Relaxed structures from a DFT study of these cases:
- an O vacancy with added 2 H near the interface of Al2O3 on cation-terminated In0.5Ga0.5As(001)
- an O vacancy near the interface of Al2O3 on cation-terminated In0.5Ga0.5As(001)

They can include metastable forms and reference structures, such as a clean host or a free molecule. Learned potentials proposed many of the starting structures, and made any amorphous part.

A periodic cell (Al58As48Ga28H4In28O97, charge +2), relaxed in r2SCAN:
263
Lattice="11.849 0 0 0 11.7451 0 0.4268 0.5867 31.418" pbc="T T T"
In 6.564 5.589 0.018
In 0.488 0.083 0.074
Ga 9.104 3.084 0.072
O 7.906 10.599 0.11
Ga 2.672 3.277 0.22
In 11.463 6.585 0.292
In 6.154 0.057 0.417
Ga 8.997 9.27 0.823
Ga 2.945 9.17 0.883
As 4.399 4.727 1.506
As 10.271 4.685 1.647
As 7.663 1.794 1.66
As 7.564 7.457 1.734
As 1.71 1.654 1.831
As 1.578 7.464 1.846
As 10.563 10.771 1.89
As 4.465 10.642 2.013
In 0.077 3.219 3.109
In 5.948 3.269 3.071
Ga 9.045 0.368 3.232
Ga 3.142 6.077 3.191
Ga 8.918 6.071 3.235
In 6.043 8.963 3.272
In 0.11 9.115 3.32
Ga 3.044 0.352 3.404
As 1.715 4.638 4.631
As 7.661 10.548 4.632
As 4.486 1.817 4.727
As 10.338 1.856 4.713
As 7.549 4.638 4.687
As 4.367 7.608 4.726
As 10.318 7.583 4.677
As 1.714 10.553 4.795
In 6.069 0.264 6.143
In 0.13 6.14 6.118
Ga 8.992 9.094 6.149
In 11.924 0.333 6.163
Ga 3.068 3.238 6.177
Ga 8.959 3.255 6.191
In 6.016 6.159 6.17
Ga 3.064 9.094 6.24
As 1.695 1.78 7.638
As 7.624 1.76 7.64
As 4.411 4.714 7.642
As 10.349 4.726 7.626
As 1.675 7.62 7.644
As 7.607 7.657 7.624
As 4.441 10.59 7.645
As 10.335 10.586 7.616
Ga 3.061 0.312 9.121
Ga 8.994 0.305 9.121
In 11.942 3.249 9.121
In 6.038 3.255 9.107
Ga 3.06 6.175 9.12
Ga 8.999 6.21 9.104
In 6.023 9.118 9.137
In 11.926 9.116 9.102
As 4.436 1.798 10.557
As 10.353 1.777 10.59
As 1.67 4.755 10.572
As 7.623 4.762 10.56
As 4.421 7.63 10.581
As 10.337 7.672 10.593
As 1.663 10.592 10.561
As 7.617 10.604 10.578
Ga 3.074 3.291 12.004
Ga 9.004 3.305 12.038
Ga 3.016 9.094 12.016
In 11.926 0.287 12.11
In 6.063 0.371 12.069
In 6.073 6.228 12.112
In 11.961 6.23 12.103
Ga 8.961 9.138 12.077
As 1.718 1.842 13.432
As 4.42 10.56 13.378
As 7.626 1.906 13.508
As 4.431 4.736 13.493
As 10.352 4.758 13.53
As 1.673 7.719 13.588
As 7.633 7.722 13.605
As 10.283 10.576 13.565
Ga 3.09 0.298 14.801
Ga 8.96 0.422 14.996
In 12.006 3.29 14.977
Ga 3.112 6.22 14.985
In 5.974 9.247 15.026
In 5.965 3.27 15.063
Ga 9.007 6.197 15.078
In 11.784 9.053 15.135
As 1.577 10.778 16.242
As 4.533 1.501 16.353
As 10.474 1.762 16.4
As 1.823 4.708 16.415
As 7.388 10.938 16.448
As 7.581 4.762 16.49
As 4.471 7.673 16.496
As 10.293 7.558 16.72
Ga 2.758 9.09 17.512
Ga 3.061 2.905 17.631
Ga 9.056 9.688 17.667
Ga 9.104 3.242 17.778
H 10.409 10.581 17.775
In 6.583 6.786 17.851
In 0.357 0.532 18.07
In 0.387 6.116 18.106
O 1.458 7.912 18.203
H 7.584 8.181 18.188
In 6.072 0.567 18.556
O 1.591 2.217 18.614
O 8.162 1.93 18.682
H 9.988 4.185 18.672
O 4.36 3.327 18.89
O 2.592 10.005 19.16
O 8.488 10.316 19.408
O 4.066 0.763 19.552
O 3.513 5.904 19.587
Al 4.837 4.816 19.706
Al 1.177 8.751 19.722
O 0.741 4.778 19.769
O 6.191 6.007 19.771
O 5.556 10.356 19.815
O 11.388 9.42 19.919
O 11.562 11.883 20
Al 1.197 3.103 20.075
Al 3.836 10.837 20.13
Al 10.138 10.737 20.155
Al 8.307 1.737 20.41
Al 4.354 2.259 20.543
O 11.901 7.188 20.538
O 6.564 1.381 20.591
Al 7.11 10.009 20.589
O 11.512 2.618 20.819
O 5.389 3.755 21.042
Al 3.183 6.79 20.988
O 2.357 8.304 21
O 2.72 3.115 21.112
O 9.468 0.589 21.157
Al 0.469 5.683 21.244
O 8.643 3.287 21.326
O 7.202 8.344 21.317
Al 6.264 6.818 21.368
Al 10.971 8.468 21.443
O 9.578 9.721 21.591
Al 11.437 0.942 21.672
O 3.137 10.674 21.833
Al 10.367 3.403 21.938
Al 6.935 3.798 21.918
O 2.116 5.727 22.039
O 4.61 6.925 22.011
O 7.26 11.109 22.001
O 4.428 1.2 22.091
O 10.991 5.028 22.234
O 1.303 1.043 22.336
Al 6.146 0.78 22.358
O 7.001 5.524 22.366
O 9.883 7.442 22.489
Al 2.193 9.259 22.513
Al 2.842 4.133 22.572
Al 8.488 8.57 22.64
O 0.374 9.075 22.577
Al 2.943 0.469 22.754
Al 9.062 11.288 22.792
O 6.732 2.464 23.023
O 10.951 11.46 23.017
O 10.978 2.319 23.211
O 4.193 4.702 23.539
Al 10.274 6.095 23.544
O 1.477 3.766 23.661
Al 3.832 6.553 23.744
O 2.934 8.106 23.678
Al 1.043 2.038 23.818
O 8.849 1.007 23.867
O 7.599 7.668 23.934
O 8.712 9.881 23.87
Al 11.857 10.244 23.884
Al 7.265 5.975 24.083
O 8.961 5.154 24.233
O 1.816 10.319 24.154
O 2.812 1.361 24.304
O 6.174 12.129 24.265
Al 7.348 1.676 24.453
O 11.762 6.395 24.479
O 5.284 6.707 24.746
Al 1.137 5.129 24.801
Al 10.281 1.591 24.862
O 12.072 1.367 25.205
Al 4.989 4.678 25.206
O 6.771 4.667 25.158
O 2.689 5.827 25.215
Al 8.196 8.881 25.217
Al 2.436 8.967 25.15
O 11.069 9.536 25.292
O 6.365 9.496 25.42
O 9.505 7.516 25.589
Al 8.534 4.066 25.677
Al 3.7 1.459 25.848
O 10.243 3.294 25.765
Al 11.429 7.771 25.774
Al 6.071 11.198 25.778
O 7.845 2.423 25.924
O 4.589 3.042 25.922
Al 5.419 8.099 25.902
O 9.748 12.181 26.247
O 1.022 4.279 26.346
O 1.288 8.26 26.26
O 3.763 8.683 26.262
O 4.569 11.784 26.463
Al 10.29 10.465 26.737
Al 0.738 0.999 26.824
O 8.61 9.634 26.791
O 4.535 5.339 26.919
Al 2.637 5.045 27.039
O 2.392 1.459 27.083
Al 11.396 3.612 27.101
O 11.161 6.517 27.084
Al 9.396 6.585 27.083
O 6.585 7.41 27.092
O 12.101 11.137 27.103
O 8.698 4.987 27.217
O 6.939 11.993 27.157
Al 8.448 1.222 27.315
Al 2.629 8.036 27.642
Al 4.867 3.631 27.71
O 11.548 2.009 27.865
O 1.94 6.388 28
Al 7.644 8.758 28.103
O 3.116 3.753 28.211
Al 5.598 6.293 28.155
O 10.853 9.376 28.227
Al 5.437 12.063 28.315
O 4.925 2.043 28.409
O 8.708 2.611 28.463
O 6.255 4.578 28.486
Al 12.129 6.14 28.476
O 8.883 7.384 28.508
O 4.177 7.507 28.476
O 6.09 9.652 28.492
Al 0.389 10.344 28.64
Al 3.093 1.898 28.724
Al 7.991 4.172 28.702
O 11.73 4.435 28.702
O 1.987 9.469 28.724
O 9.254 11.991 28.783
O 3.732 11.851 29.105
Al 10.608 1.293 29.229
Al 10.022 8.411 29.484
Al 5.213 8.521 29.477
O 8.47 9.438 29.574
O 11.46 7.125 29.707
O 6.228 7.079 29.758
Al 3.054 10.439 29.775
Al 8.087 11.108 29.766
O 11.768 11.691 29.751
O 6.538 11.997 29.8
O 1.733 2.071 29.902
Al 0.639 3.47 30.013
O 8.336 4.694 30.418
O 10.887 2.599 30.552
O 4.207 9.359 30.621
H 4.156 3.228 30.683
O 1.488 4.59 31.06
O 10.506 8.787 31.197
O 2.179 10.771 31.264

A periodic cell (Al58As48Ga28H4In28O97, charge +2), relaxed in r2SCAN:
263
Lattice="11.849 0 0 0 11.7451 0 0.4268 0.5867 31.418" pbc="T T T"
In 0.472 0.11 0.043
In 6.543 5.626 0.01
Ga 9.11 3.133 0.098
O 7.907 10.604 0.13
Ga 2.668 3.307 0.23
In 11.451 6.604 0.259
In 6.154 0.057 0.459
Ga 8.999 9.278 0.844
Ga 2.927 9.164 0.853
As 4.409 4.729 1.514
As 7.677 1.801 1.666
As 10.286 4.708 1.657
As 7.566 7.459 1.743
As 1.709 1.651 1.82
As 1.576 7.452 1.825
As 10.578 10.773 1.889
As 4.45 10.615 2.009
In 0.079 3.207 3.107
In 5.953 3.261 3.074
Ga 9.051 0.355 3.231
Ga 3.139 6.069 3.186
Ga 8.917 6.063 3.241
In 6.033 8.95 3.28
In 0.117 9.1 3.308
Ga 3.035 0.335 3.393
As 1.727 4.613 4.629
As 7.672 10.521 4.633
As 4.496 1.784 4.716
As 10.349 1.83 4.717
As 7.561 4.613 4.696
As 4.373 7.577 4.736
As 10.334 7.559 4.675
As 1.723 10.524 4.795
In 6.071 0.231 6.133
In 0.137 6.103 6.11
Ga 9 9.053 6.139
In 11.925 0.291 6.158
Ga 3.076 3.195 6.161
Ga 8.962 3.214 6.192
In 6.018 6.121 6.171
Ga 3.066 9.058 6.236
As 1.71 1.727 7.633
As 7.635 1.703 7.649
As 4.423 4.652 7.642
As 10.372 4.67 7.624
As 1.69 7.566 7.649
As 7.63 7.602 7.628
As 4.458 10.54 7.645
As 10.349 10.527 7.62
Ga 3.067 0.247 9.102
Ga 9.002 0.233 9.111
In 6.038 3.189 9.105
In 11.949 3.176 9.108
Ga 3.067 6.102 9.104
Ga 9.019 6.139 9.089
In 11.929 9.045 9.097
In 6.04 9.064 9.117
As 4.432 1.723 10.566
As 10.375 1.686 10.59
As 1.68 4.673 10.573
As 7.663 4.666 10.556
As 4.454 7.547 10.558
As 10.358 7.582 10.608
As 1.678 10.518 10.559
As 7.644 10.516 10.594
In 6.084 0.297 12.042
Ga 3.052 3.195 12.001
Ga 9.023 3.189 12.027
Ga 3.044 8.998 11.961
In 6.111 6.145 12.057
In 11.962 6.121 12.099
Ga 8.983 9.039 12.081
In 11.93 11.929 12.101
As 4.428 10.48 13.337
As 4.479 4.64 13.435
As 1.674 1.762 13.465
As 7.656 1.79 13.531
As 1.716 7.611 13.548
As 10.368 4.627 13.556
As 7.66 7.592 13.625
As 10.305 10.459 13.594
Ga 3.076 11.94 14.742
Ga 3.166 6.112 14.891
In 6 3.208 15.01
In 6.01 9.166 14.967
Ga 8.966 12.011 15.037
In 11.919 3.131 15.067
Ga 8.981 6.008 15.08
In 11.842 8.919 15.088
As 1.599 10.691 16.219
As 4.556 1.411 16.266
As 1.962 4.502 16.302
As 4.469 7.606 16.424
As 7.379 10.796 16.442
As 10.385 1.609 16.57
As 7.61 4.572 16.586
As 10.518 7.196 16.685
H 10.561 10.49 17.262
Ga 2.827 9.065 17.491
Ga 3.132 2.77 17.658
In 6.414 6.541 17.814
Ga 8.88 2.857 18.047
In 0.773 5.951 18.031
Ga 10.068 9.194 18.005
In 0.422 0.416 18.106
O 1.488 7.9 18.154
In 6.064 0.438 18.362
H 7.191 8.115 18.449
O 1.618 2.124 18.596
O 4.371 3.304 18.943
O 7.863 1.505 18.953
H 9.608 3.767 19.067
O 2.677 9.993 19.127
O 8.733 10.047 19.152
O 3.381 6.01 19.498
O 4.31 0.691 19.61
O 11.262 9.287 19.599
O 5.672 10.212 19.625
O 0.709 4.704 19.735
Al 1.173 8.678 19.686
Al 7.185 9.32 19.721
Al 4.603 4.831 19.767
O 6.084 5.851 19.781
Al 1.156 3.013 20.057
Al 3.96 10.757 20.122
O 11.673 11.699 20.07
Al 10.106 10.774 20.222
Al 4.376 2.257 20.601
O 11.977 7.196 20.562
Al 8.004 1.529 20.778
O 11.473 2.535 20.782
O 6.275 2.226 20.896
Al 3.169 6.814 21
O 2.373 8.334 20.955
O 9.561 0.558 21.131
O 2.606 2.975 21.07
O 7.244 8.217 21.132
Al 0.499 5.628 21.217
O 4.77 4.052 21.368
Al 6.233 6.722 21.359
Al 10.955 8.411 21.407
O 8.571 3.144 21.504
O 9.61 9.631 21.48
Al 11.442 0.917 21.696
O 3.228 10.651 21.81
Al 10.313 3.35 21.911
Al 6.71 3.716 21.922
O 7.34 11.945 21.922
O 2.157 5.68 21.969
O 4.603 6.949 21.993
O 4.306 1.241 22.184
O 10.974 4.994 22.16
O 1.273 0.957 22.408
Al 3.085 4.108 22.437
O 6.954 5.46 22.36
O 0.368 9.223 22.393
O 9.889 7.438 22.468
Al 8.475 8.606 22.512
Al 2.206 9.281 22.453
Al 5.983 1.1 22.637
Al 2.891 12.122 22.838
Al 8.963 11.541 22.858
O 10.845 11.512 23.076
O 11.028 2.354 23.206
O 6.51 2.716 23.364
Al 10.29 6.061 23.484
O 1.626 3.782 23.603
O 2.887 8.113 23.629
O 4.182 4.768 23.699
O 8.527 10.004 23.69
Al 1.092 2.094 23.812
Al 3.83 6.579 23.831
O 7.606 7.717 23.813
Al 11.839 10.295 23.807
O 8.822 1.235 23.949
Al 7.264 6.019 24.056
O 1.817 10.352 24.059
O 8.964 5.204 24.227
O 6.176 0.477 24.388
O 2.818 1.306 24.373
O 11.776 6.395 24.409
Al 7.313 1.817 24.633
Al 1.203 5.139 24.731
O 5.322 6.831 24.73
Al 10.326 1.699 24.881
Al 2.417 8.997 25.097
Al 8.175 8.955 25.112
O 12.104 1.476 25.223
Al 5.063 4.624 25.241
O 6.82 4.786 25.24
O 11.043 9.566 25.195
O 2.654 5.968 25.251
O 6.367 9.551 25.4
O 9.482 7.578 25.542
Al 8.559 4.157 25.703
Al 11.419 7.792 25.701
O 10.258 3.375 25.759
Al 3.714 1.456 25.901
Al 5.412 8.167 25.912
Al 6.09 11.228 25.864
O 4.663 3.008 25.965
O 7.841 2.545 26.093
O 9.76 0.507 26.245
O 1.257 8.329 26.209
O 3.743 8.765 26.211
O 1.055 4.319 26.302
O 4.583 11.792 26.551
O 8.61 9.711 26.698
Al 10.301 10.518 26.686
Al 0.751 1.058 26.834
O 4.559 5.35 26.893
Al 2.646 5.11 27.024
O 11.158 6.569 27.031
Al 9.393 6.657 27.049
O 12.107 11.181 27.039
O 2.407 1.49 27.129
Al 11.434 3.677 27.081
O 6.604 7.469 27.076
O 6.961 12.061 27.203
O 8.751 5.042 27.252
Al 8.48 1.275 27.361
Al 2.619 8.102 27.595
Al 4.884 3.658 27.741
O 11.562 2.079 27.857
O 1.938 6.459 27.978
Al 7.652 8.837 28.041
Al 5.629 6.325 28.121
O 3.128 3.81 28.205
O 10.839 9.45 28.192
Al 12.125 6.211 28.434
O 4.193 7.558 28.388
O 6.073 9.707 28.437
Al 5.432 12.1 28.366
O 4.932 2.087 28.473
O 8.852 2.658 28.544
O 6.298 4.606 28.469
O 8.885 7.465 28.464
Al 12.225 10.422 28.602
Al 8.045 4.211 28.718
O 11.766 4.501 28.68
O 1.973 9.53 28.679
Al 3.099 1.952 28.763
O 9.254 12.037 28.797
Al 10.554 1.432 29.213
O 3.727 11.902 29.157
Al 5.208 8.56 29.426
Al 10.015 8.477 29.454
O 8.456 9.498 29.527
O 6.202 7.108 29.741
O 11.451 7.186 29.669
O 11.761 11.782 29.701
Al 3.033 10.47 29.763
Al 8.1 11.158 29.787
O 6.541 12.022 29.835
O 1.736 2.14 29.921
Al 0.648 3.542 30.017
O 8.343 4.741 30.436
O 10.906 2.68 30.569
O 4.187 9.371 30.579
H 4.146 3.268 30.679
O 1.496 4.654 31.074
O 10.483 8.814 31.176
O 2.145 10.769 31.252

A periodic cell (Al58As48Ga28H4In28O97, charge +1, net moment 1 μB), relaxed in r2SCAN:
263
Lattice="11.849 0 0 0 11.7451 0 0.4268 0.5867 31.418" pbc="T T T"
In 6.538 5.618 0.033
In 0.501 0.068 0.127
Ga 9.08 3.093 0.08
O 7.914 10.601 0.119
Ga 2.682 3.287 0.25
In 11.428 6.604 0.311
In 6.149 0.05 0.435
Ga 2.945 9.157 0.897
Ga 8.989 9.272 0.861
As 4.388 4.74 1.516
As 7.647 1.802 1.663
As 10.25 4.688 1.652
As 7.542 7.473 1.755
As 1.7 1.674 1.852
As 1.556 7.47 1.855
As 10.557 10.772 1.913
As 4.451 10.643 2.019
In 0.059 3.232 3.135
In 5.934 3.278 3.09
Ga 9.032 0.379 3.244
Ga 3.115 6.086 3.208
Ga 8.897 6.078 3.25
In 6.023 8.978 3.307
Ga 3.033 0.36 3.417
In 0.1 9.119 3.355
As 4.475 1.823 4.742
As 10.32 1.862 4.728
As 1.696 4.652 4.654
As 7.528 4.651 4.704
As 4.346 7.612 4.742
As 10.3 7.582 4.696
As 7.649 10.563 4.651
As 1.701 10.573 4.813
In 0.107 6.151 6.143
In 6.052 0.277 6.162
In 11.906 0.344 6.184
Ga 3.051 3.246 6.183
Ga 8.938 3.262 6.197
In 5.993 6.169 6.188
Ga 3.043 9.109 6.246
Ga 8.971 9.101 6.158
As 10.327 4.724 7.645
As 7.588 7.667 7.648
As 10.315 10.59 7.63
As 1.676 1.797 7.658
As 7.607 1.776 7.661
As 4.394 4.716 7.661
As 1.657 7.639 7.661
As 4.422 10.597 7.661
Ga 3.04 0.324 9.116
Ga 8.971 0.314 9.117
In 6.016 3.267 9.119
In 11.915 3.256 9.135
Ga 3.037 6.188 9.11
Ga 8.976 6.209 9.106
In 5.994 9.129 9.145
In 11.902 9.129 9.109
As 4.419 1.799 10.573
As 10.326 1.777 10.613
As 1.653 4.769 10.581
As 7.606 4.763 10.594
As 4.391 7.636 10.599
As 10.322 7.666 10.604
As 1.635 10.613 10.576
As 7.6 10.611 10.59
Ga 3.049 3.301 11.978
Ga 2.978 9.109 11.999
Ga 8.936 9.129 12.049
In 11.899 0.302 12.116
In 6.049 0.38 12.059
Ga 8.981 3.299 12.051
In 6.035 6.237 12.106
In 11.942 6.236 12.1
As 1.695 1.87 13.44
As 4.388 10.574 13.371
As 4.391 4.744 13.5
As 7.625 1.876 13.553
As 10.343 4.759 13.554
As 1.636 7.74 13.616
As 7.614 7.725 13.613
As 10.244 10.566 13.564
Ga 3.059 0.32 14.755
Ga 8.949 0.367 15.018
In 5.941 3.283 15.014
In 12.004 3.321 14.985
Ga 3.063 6.22 14.97
In 5.917 9.228 14.974
Ga 8.966 6.185 15.055
In 11.732 9.081 15.13
As 1.567 10.783 16.228
As 4.474 1.56 16.327
As 10.505 1.722 16.404
As 7.586 4.72 16.491
As 1.741 4.8 16.474
As 4.505 7.634 16.496
As 7.308 10.888 16.493
As 10.229 7.569 16.772
Ga 2.811 9.092 17.402
Ga 3.04 3.008 17.581
Ga 9.113 3.201 17.728
In 6.711 6.841 17.844
Ga 8.619 9.301 17.753
In 0.444 0.577 18.061
In 0.316 6.21 18.228
O 1.504 7.948 18.174
H 9.325 11.602 18.215
In 6.001 0.708 18.44
O 9.785 10.786 18.476
O 8.173 1.835 18.63
O 1.632 2.245 18.61
H 9.941 4.103 18.715
O 4.368 3.319 18.87
O 2.644 10.056 19.084
H 7.835 9.47 19.293
O 4.064 0.775 19.555
O 3.511 5.872 19.583
Al 1.358 8.905 19.622
Al 4.852 4.808 19.669
O 0.759 4.746 19.78
O 6.203 5.998 19.758
O 5.405 10.235 19.931
O 11.6 9.437 19.98
Al 1.211 3.091 20.074
Al 3.793 10.873 20.145
O 11.816 11.93 20.077
Al 10.434 10.784 20.159
Al 8.305 1.698 20.366
O 11.707 7.036 20.435
Al 4.331 2.264 20.538
O 6.564 1.365 20.571
Al 6.879 9.868 20.707
O 11.528 2.625 20.845
O 9.479 0.513 21.034
O 5.392 3.742 21.024
Al 3.136 6.746 20.974
O 2.309 8.267 20.971
O 2.724 3.104 21.125
Al 0.406 5.626 21.243
O 8.643 3.233 21.312
O 9.507 9.626 21.3
Al 6.204 6.726 21.385
O 7.109 8.253 21.408
Al 10.983 8.393 21.353
Al 11.529 0.971 21.703
O 3.055 10.66 21.821
Al 6.936 3.755 21.901
Al 10.353 3.369 21.955
O 2.058 5.711 22.037
O 4.555 6.867 22.01
O 7.245 11.073 21.959
O 4.416 1.163 22.089
Al 6.136 0.765 22.327
O 10.965 4.984 22.285
O 1.338 1.067 22.4
O 6.981 5.471 22.386
O 9.893 7.412 22.465
Al 2.142 9.219 22.495
Al 2.817 4.131 22.575
Al 8.495 8.491 22.579
O 0.332 8.954 22.589
Al 9.066 11.258 22.68
Al 2.946 0.435 22.792
O 10.962 11.36 22.858
O 6.738 2.422 23.005
O 10.965 2.263 23.213
O 4.171 4.679 23.549
Al 10.257 6.089 23.569
O 1.474 3.751 23.685
O 2.924 8.096 23.658
O 8.779 9.825 23.743
O 8.878 0.93 23.815
Al 3.813 6.537 23.755
Al 11.817 10.18 23.838
Al 1.09 2.026 23.883
O 7.632 7.635 23.932
Al 7.241 5.955 24.099
O 1.774 10.292 24.119
O 8.943 5.138 24.245
O 6.189 12.087 24.241
O 2.832 1.328 24.347
Al 7.383 1.615 24.409
O 11.756 6.383 24.488
O 5.294 6.702 24.718
Al 1.13 5.126 24.811
Al 10.265 1.593 24.882
Al 2.427 8.959 25.13
O 12.06 1.339 25.215
Al 4.98 4.647 25.21
O 6.756 4.646 25.178
O 2.677 5.84 25.206
Al 8.235 8.879 25.156
O 11.059 9.537 25.284
O 6.39 9.489 25.369
O 9.53 7.505 25.567
Al 8.53 4.055 25.687
O 7.898 2.387 25.849
O 10.26 3.301 25.774
Al 11.433 7.763 25.777
Al 6.083 11.181 25.775
Al 3.715 1.44 25.889
O 4.589 3.025 25.933
Al 5.429 8.102 25.872
O 3.766 8.676 26.229
O 9.743 12.175 26.247
O 1.286 8.264 26.252
O 1.032 4.267 26.352
O 4.578 11.752 26.461
O 8.614 9.638 26.736
Al 10.298 10.463 26.732
Al 0.739 0.987 26.839
O 4.518 5.334 26.904
O 2.391 1.445 27.101
Al 11.406 3.608 27.12
Al 2.633 5.04 27.055
O 11.161 6.513 27.092
Al 9.396 6.588 27.076
O 6.574 7.413 27.072
O 12.101 11.125 27.11
O 6.948 11.988 27.145
O 8.68 5.001 27.213
Al 8.445 1.228 27.321
Al 2.63 8.036 27.631
Al 4.86 3.625 27.724
O 11.54 1.997 27.868
O 1.931 6.392 27.995
Al 5.584 6.307 28.147
Al 7.629 8.784 28.063
O 3.115 3.747 28.221
O 10.844 9.374 28.216
Al 5.446 12.033 28.325
O 4.922 2.023 28.393
O 8.581 2.634 28.416
O 6.052 9.667 28.432
O 6.22 4.6 28.492
Al 12.124 6.143 28.496
O 8.868 7.409 28.481
O 4.171 7.511 28.462
Al 0.395 10.319 28.643
Al 3.092 1.888 28.749
Al 7.953 4.201 28.709
O 11.739 4.431 28.711
O 1.994 9.46 28.716
O 9.275 12.037 28.804
O 3.733 11.841 29.11
Al 10.68 1.251 29.267
Al 9.997 8.423 29.479
Al 5.21 8.536 29.458
O 8.451 9.473 29.521
O 6.231 7.103 29.74
O 11.443 7.138 29.71
Al 3.051 10.433 29.786
Al 8.112 11.14 29.784
O 11.802 11.655 29.768
O 6.544 11.985 29.803
O 1.712 2.053 29.899
Al 0.64 3.467 30.038
O 8.323 4.715 30.414
O 10.88 2.595 30.544
O 4.211 9.355 30.617
H 4.13 3.196 30.692
O 1.503 4.593 31.054
O 10.466 8.799 31.187
O 2.179 10.758 31.27
